O interstitial near the amorphous HfO2/amorphous In3GaZn2O8 interface, 1.4 Å from interface 2 inside amorphous HfO2, coordinated by 2 Hf + 1 O in the 0 charge state and by 2 Hf + 1 Zn in the -2 state
functional: HISS
remark: one site in one model; a metastable level in HSE06; the defect moves or rebonds away from this site; not converged with the cell's size; the same calculation in HSE06 missed its lab check
defect level (-1/-2) above EV of a-In3GaZn2O8: 1.44 eV

O interstitial near the amorphous Al2O3/amorphous In3GaZn2O8 interface, in a-In3GaZn2O8, 2.6 Å from interface 2, nearest neighbours 1 O + 1 Zn (q = +1) and 1 Ga + 1 In + 1 Zn (q = -2)
functional: DFT-r2SCAN
remark: one site in one model; the glass itself may hold the carrier; not converged with the cell's size; the same calculation in HSE06 missed its lab check
defect level (+1/0) above EV of a-In3GaZn2O8: 0.02 eV